According to DFT-r2SCAN, the F_O defect in amorphous InGaZnO4 with a low mass density of 5.53 g cm⁻³ (host O site with Ga/Zn/In/In neighbours originally at 1.86/1.94/2.32/2.40 Å) (remark: a learned potential made the glass; not checked against measurements; one site in one model) has a ΔE for filling V_O with ½F2 (q = 0 → +1, E_F = E_CBM, negative if favorable) of -4.74 eV and a ΔE for filling V_O with ½F2 (q = +2 → +1, E_F = E_CBM, negative if favorable) of -4.42 eV.